Simulation summary

methylated amorphous SiO2 (a model of SiOCH), with 2.8 Si-CH3 and 1.4 OH per nm², MoO2Cl2 adsorbed on a full inhibitor layer of trimethoxy(propyl)silane (bound by Si(nPr)(OMe)3 + H* → SiC5H13O2* + CH4O; 0.7 per nm²), 1.45 nm² cell, gas at 10 Pa by transition-state theory on optB88-vdW//r2SCAN+rVV10 (remark: not checked against measurements; one patch of a glass that a learned potential made; the slab may have a lower form; with estimated vibrations) → log10 of the equilibrium fractional coverage by the intact molecule at 400 °C, ignoring reactions -10.0
substitutional F at the O site in low-density amorphous InGaZnO$_4$ (ρ = 5.53 g/cm³), site: O, original coordination: 2 Ga (1.81, 1.90 Å) + 1 In (2.14 Å), Fermi level: CBM, reference states: ½F$_2$ and ½O$_2$ by HSE06 (relaxed in HSE06) (remark: a learned potential made the glass; not checked against measurements; one site in one model) → formation energy of the defect in the +1 charge state -1.11 eV
parallel MoS$_2$ bilayer whose stacking order changes from AbA BcB to AbA CaC as one layer slides over the other, +1% in-plane biaxial strain, sites labeled bottom to top, uppercase for anions and lowercase for cations by rev-vdW-DF2 (remark: not checked against measurements; sensitive to the choice of valence shells) → shear domain wall energy γ$_{DW}$ from the Frenkel-Kontorova model 0.944 eV/nm, line energy of a tensile domain wall in the Frenkel-Kontorova model 1.528 eV/nm, Frenkel–Kontorova soliton width for a tensile wall 5.97 nm
the aqueous cleavage of the Si-Ge bond of Si(GeH3)(OH)2-GeH3 (a cluster model of SiGe) by F⁻, 3 further explicit waters, etchant at 1 mol/L, associative path by r2SCAN-D4/SMD//B3LYP-D4 (remark: this method missed its lab check) → relative Gibbs energy of the pre-reactive complex (25 °C, separated reactants as zero) 6.4 kJ mol⁻¹, ΔG$_{TS1}$ relative to the sum of the isolated reactants (Si–F bond making, T = 25 °C) 40.8 kJ mol⁻¹, Gibbs free energy at 25 °C of adduct intermediate Int1 referenced to the infinitely separated reactants 17.5 kJ mol⁻¹, ΔG of TS2 vs. separated reactants (Si–Ge cleavage, 25 °C) 19.2 kJ mol⁻¹, Gibbs free energy of the second intermediate (bond cleaved, new group on the central atom) relative to the separated reactants at 25 °C -1.5 kJ mol⁻¹, free energy of the H-transfer transition state TS3 relative to the isolated reactants at 25 °C -3.9 kJ mol⁻¹
pair of neutral S and Sr atoms in vacuum, lowest electronic state identified by scalar-relativistic r2SCAN → E(HOMO) at a distance of 1.1 Å -2.92 eV, E(HOMO) at a distance of 1.2 Å -2.35 eV, E(HOMO) at a distance of 1.3 Å -2.98 eV, E(HOMO) at a distance of 1.4 Å -2.77 eV, E(HOMO) at a distance of 1.5 Å -3.08 eV, E(HOMO) at a distance of 1.6 Å -2.53 eV
otherwise hydrogen-covered silicon (001)-(2×1) surface with SB steps in the rebonded configuration, reaction AsH3(g) → AsH2* + H* (dissociative adsorption) at the two atoms of the upper terrace's last dimer (bare Si and bare Si), surface supercell of 4.73 nm² by rev-vdW-DF2//r2SCAN+rVV10 (remark: r2SCAN+rVV10 missed its lab check on barriers) → activation energy with respect to the adsorbed reactant 0.43 eV, apparent barrier referenced to separated reactants -0.14 eV, barrier for the reverse reaction 2.15 eV
5-layer stack of WS2 in AbA BcB AbA BaB CbC stacking, anion positions in capital letters, lowest atomic plane first by DFT (LDA) (remark: not checked against measurements) → average electrostatic potential at the atoms of layer 2 relative to those of layer 1 (layers numbered from the bottom) -65.6 mV, average electrostatic potential at the atoms of layer 3 relative to those of layer 2 (layers numbered from the bottom) 76.4 mV, average electrostatic potential at the atoms of layer 4 relative to those of layer 3 (layers numbered from the bottom) 0.9 mV, average electrostatic potential at the atoms of layer 5 relative to those of layer 4 (layers numbered from the bottom) 66.6 mV
the third transition state in the aqueous cleavage of the B-O bond of BF2-OSi(OH)3 (a cluster model of borosilicate glass) by water, 3 further explicit waters, in pure water, associative path; at this point: B-O breaks by ωB97M-V/SMD//B3LYP-D4 → bond order (Wiberg) of the B–O linkage to the departing fragment 0.19, IAO charge on the central B atom 1.09 e, net atomic charge of the leaving O from IAO population analysis -0.88 e
β-trisilicon tetranitride [P6$_3$/m], Si–vacancy defect pair (SiN–VN), on N bonded to 3 Si at 1.73 Å on average and N bonded to 3 Si at 1.74 Å on average, magnetization 1 μB per cell at charge +3 and 0 μB per cell at charge +2 by hybrid DFT (HSE06) (remark: the pair isn't bound at some charges; such energies were too low in their lab check) → vertical emission energy for radiative capture of an electron by the defect in charge state +3 4.97 eV, vertical hole photoionization energy of the defect in charge state +3 0.80 eV
cleavage of hydrogen from surface-bound CH$_3$CH$_2$CHC, with CH$_3$CHCHC and H both staying adsorbed, on RuAl(100) terminated by aluminum by RPBE//rev-vdW-DF2 (remark: not checked against measurements) → energy of reaction with all species adsorbed separately 0.06 eV
amorphous multicomponent oxide with In, Ga and Zn cations in a mole ratio of 4:2:3, O atom (bonded to 1 In and 2 Zn; to 1 In, 1 Ga and 2 Zn without the defect; 3.22 Å from the defect) at interstitial H (charge -1; as a hydroxyl; nearest metals Zn at 2.3 Å, Ga at 2.5 Å, Zn at 2.6 Å, In at 2.8 Å and Zn at 2.9 Å) by LAK on r2SCAN geometries (remark: such values missed their lab check; a learned potential made the glass; it may ionize in a larger cell; metals trap two of the electrons, and in HSE06 such forms are almost never as stable as charge +1; includes a lasting rearrangement of the glass) → C_Q(¹⁷O) 4.30 MHz
sodium zinc antimonide (NaZn$_4$Sb$_3$) [P6$_3$/mmc], crystal structure from r2SCAN by LAK + Boltzmann transport with a constant relaxation time (remark: the same calculation in r2SCAN missed its lab check on Hall coefficients for a constant mean free path; its Fermi surface is small, so slight doping could change this greatly; it has a gap, or nearly one, in some functional, so may be no metal; the mean Hall coefficient's sign depends on the scattering that is assumed; may not be converged; so anisotropic that a polycrystal's value can lie far from the mean) → ordinary low-field Hall coefficient R$_H$ for B ∥ a at 295 K (negative for electrons) 65.1 ×10⁻¹⁰ m³/C, low-field ordinary Hall coeff. (295 K, B ∥ c, n-type negative) -927 ×10⁻¹⁰ m³/C, ordinary Hall coefficient R$_0$ in the weak-field limit at 295 K, averaged over directions (negative for electron-like carriers) -266 ×10⁻¹⁰ m³/C
atomic H adsorbed on Ru(0001) precovered with 2.5 chd per nm², 1.59 nm² cell, chd: 1,3-cyclohexadiene by rev-vdW-DF2 (remark: this method missed its lab check on clean surfaces; the clean surface's cell may differ in width) → change in adsorbate binding energy from the clean surface (positive = weakened, negative = strengthened) 0.12 eV
gas-phase dissociative electron attachment e⁻ + SiHMeCl2 → SiHMeCl + Cl⁻ by ωB97M-V//ωB97X-D3(BJ) (remark: not checked against measurements) → thermochemical onset at 0 K 1.33 eV
RuCp2 adsorbed on amorphous HfO2 with 6.7 OH per nm², undissociated, 0.84 molecules/nm² by r2SCAN+rVV10 (remark: not checked against measurements; one small patch, and a learned potential made the glass) → adsorption energy E$_{ads}$ (negative = exothermic) -1.05 eV
gaseous Ir(Me-amd)2, name: bis(N,N'-dimethylacetamidinato)iridium by ωB97M-V//ωB97X-D3(BJ) (remark: not checked against measurements; a ground state's spin is unsure) → IP_ad 5.96 eV
bare bixbyite In2O3(111), reaction InCl3* + CO(g) → InCl3(CO)* at a top In atom (originally bonded to 5 O), 1.78 nm² cell by HSE06-D3(BJ)//r2SCAN+rVV10 (remark: not checked against measurements; a state may be metastable; the last uptake includes an O atom's return to its site) → reaction energy ΔE for taking up the ligand 0.21 eV
V_O containing one H in amorphous In_2Ga_1Zn_2O_x, charge +1, H coordinated by Ga at 1.66 Å and Zn at 1.72 Å, nearest-neighbour O of H at 2.72 Å by DFT (r2SCAN) (remark: a learned potential made the glass; this method's wavenumbers just missed their lab check) → highest H vibrational frequency in the harmonic approximation 1680 cm^-1, Q$_B$(H) -0.46 e
4H-SiC [P63mc], N on C's site next to P on C's site, 4H polytype, charge +1, spin 1/2, on the hexagonal site of C and the hexagonal site of C, about C1 symmetry, nucleus: C with 4 Si at 1.85 to 1.89 Å, 1.85 Å from the atom with the most spin by r2SCAN on HSE06 geometries (remark: sensitive to the k-mesh; in a test radical the isotropic part was over 25% off the all-electron value) → carbon-13 contact hyperfine coupling 59.1 MHz, dipolar ¹³C hyperfine coupling constant T (A∥ = a$_{iso}$ + 2T) 2.17 MHz
migration of the O atom deeper into TaSi$_2$ at its Si-terminated (10-12) surface, weakest-bound atom of a 4.9 atoms/nm² O adlayer (5 per supercell), from its preferred adsorption site to its preferred subsurface site in the top 2.15 Å, others still adsorbed by rev-vdW-DF2 (remark: not checked against measurements; the saddle leads to a state with a displaced host atom) → overall energy barrier without zero-point correction 1.60 eV, ΔE$_{ZPE}$ (transition state minus initial state) -0.02 eV, rate prefactor ν at 300 °C 7.5e+12 s⁻¹
O vacancy with one H inside, in amorphous InZnO (cation ratio In:Zn = 1:1), site-averaged by DD-PBE0 (remark: a learned potential made the glass; not checked against measurements) → ΔE$_{fill}$ per H from H$_2$ gas, empty vacancy q = 0, filled vacancy q = +1, E$_F$ at CBM (negative = energetically favourable) -0.30 eV, ΔE$_{fill}$ per H from H$_2$ gas, empty vacancy q = +2, filled vacancy q = +1, E$_F$ at CBM (negative = energetically favourable) -0.61 eV
CHC adsorbed on Ni/Si-terminated NiSi(111) by RPBE//rev-vdW-DF2 (remark: the same calculation in rev-vdW-DF2 missed its lab check) → formation energy (reference species: CH$_4$(g), H$_2$(g)) 3.65 eV
gaseous Rh(iPr-amd)(CO), name: carbonyl(N,N'-diisopropylacetamidinato)rhodium by binary-encounter-Bethe (BEB) theory on Hartree-Fock orbitals with an ωB97M-V threshold (remark: not checked against measurements; Hartree-Fock's electronic state may differ from DFT's) → electron-impact TICS at 8 eV 0.206 Å², electron-impact TICS at 10 eV 0.796 Å², electron-impact TICS at 12 eV 1.77 Å², electron-impact TICS at 15 eV 4.33 Å², electron-impact TICS at 20 eV 10.8 Å², electron-impact TICS at 30 eV 21.0 Å²
the aqueous cleavage of the Si-N bond of Si(NH2)3-NHSiH3 (a cluster model of silicon nitride) by water (helped by acetic acid), 3 further explicit waters, etchant at 1 mol/L, associative path by PBE0-D3(BJ)/SMD//B3LYP-D4 (remark: this method missed its lab check) → relative Gibbs energy of the pre-reactive complex (25 °C, separated reactants as zero) -8.2 kJ mol⁻¹, ΔG$_{TS1}$ relative to the sum of the isolated reactants (Si–O bond making, T = 25 °C) 21.5 kJ mol⁻¹, Gibbs free energy at 25 °C of adduct intermediate Int1 referenced to the infinitely separated reactants -5.1 kJ mol⁻¹, ΔG of the second intermediate vs. separated reactants (adduct, 25 °C) -8.1 kJ mol⁻¹, free energy of the H-transfer transition state TS3 relative to the isolated reactants at 25 °C 3.0 kJ mol⁻¹, Gibbs free energy of the third intermediate (adduct) relative to the separated reactants at 25 °C -31.1 kJ mol⁻¹
O-vacancy defect near the HfO$_2$(100) (orthorhombic)/SiO$_2$ (amorphous) interface, 0.3 Å into the orthorhombic HfO2 from interface 1, total charge +1, reaction: H in the O vacancy → the vacancy + H on a nearby anion by hybrid DFT (HSE06) (remark: one path at one site in one model; not checked against measurements) → forward activation energy 1.25 eV, reverse energy barrier 0.78 eV, energy difference between final and initial states, E$_f$ − E$_i$ 0.47 eV
gas-phase dissociation Mg(NH2)(OiPr)⁻ → Mg(OiPr)⁻ + NH2 by ωB97M-V//ωB97X-D3(BJ) (remark: not checked against measurements) → dissociation energy (T = 0 K) 2.53 eV
Zr-doped wurtzite AlN with Zr on 6.25% of cation sites and charge-compensating vacancies on 2.08% of cation sites, (0001) film, +3% biaxial strain, one Al$_{44}$Zr$_3$N$_{48}$ SQS by r2SCAN+rVV10 (remark: this method missed its lab check) → thickness coupling coefficient kt² 22.6 %
amorphous Al$_2$O$_3$ on an amorphous InGaZnO$_4$ substrate, Ga atom (bonded to 4 O at 1.81 to 1.92 Å; 3.4 Å into the amorphous InGaZnO4 from the interface) in a stack by HSE06 ΔSCF (remark: atoms' shifts narrowly missed their lab check; one small model of the interface) → gallium 2p binding energy minus its average over the interior of the amorphous InGaZnO$_4$ layer -0.17 eV
HfN [Fm-3m], slip by 1/2[1-10] on (110), under 3% compressive strain along the plane's normal, counting the work against that constant stress by DFT (r2SCAN) (remark: not checked against measurements) → unstable stacking energy, atoms relaxed only perpendicular to the fault plane 2006 mJ/m², fractional slip displacement at the energy maximum, relaxed only along the plane normal 0.38, τ$_{max}$ (relaxed only along the normal) 32.20 GPa
ScAl7N8 [Cm], Ta on Sc's site, an ordered alloy by DD-RSH-CAM (remark: spin-orbit coupling matters here, and is left out; less sure for a partly filled d or f shell) → (2+/+) thermodynamic transition level above the valence band edge 4.15 eV, (2+/+) thermodynamic transition level below the conduction band edge 1.86 eV, (+/0) thermodynamic transition level above the valence band edge 4.77 eV, donor ionization energy (+/0) 1.24 eV, acceptor ionization energy (0/−) 5.73 eV, (0/−) thermodynamic transition level below the conduction band edge 0.28 eV
fluorinated monoclinic ZrO2(-111), with 18.0 F per nm², surface Zr atom (bonded to 5 F and 4 O; 2.1 Å below the surface's top heavy atom; one of 3 alike) by HSE06 ΔSCF on r2SCAN+rVV10 geometries (remark: its lab check passed, but had no case like this; the surface is metastable, as it has a lower form; its calibration, in a metal, may not carry over; less sure for a transition metal in a compound) → Zr 3d5/2 XPS binding energy on the vacuum scale with single-line experimental calibration 190.55 eV
amorphous In-Ga-Zn oxide (In:Ga:Zn = 2:1:1), Zn atom (bonded to 5 O at 1.95 to 2.44 Å), defect-free, quenched sample 2 by r2SCAN with semicore states (remark: such values missed their lab check; a learned potential made the glass; the sign means little, as η is near 1) → ⁶⁷Zn quadrupolar coupling constant C_Q 27.6 MHz